Computed values

Within PBEsol, monoclinic hafnium titanium nickel silicide HfTi2NiSi4 (space group #6) is found to have an a of 5.050 Å, a lattice constant b of 3.682 Å, a lattice parameter c of 6.239 Å, a mass density of 6.428 g/cm³, an average nearest-neighbour interatomic distance of 2.438 Å and a conventional unit-cell parameter β of 97.56 °.
trigonal aluminum scandium gallium nitride AlSc2Ga3N6 (space group #156) (+1% uniaxial deformation along [0001]) was studied in PBEsol, where its a equals 3.041 Å, its lattice parameter c equals 14.85 Å, its mass density equals 5.729 g/cm³, its average nearest-neighbour interatomic distance equals 2.129 Å, its shortest bond length from Ga to its first coordination sphere equals 2.121 Å and its distance from Ga to its farthest first-shell neighbor equals 2.158 Å.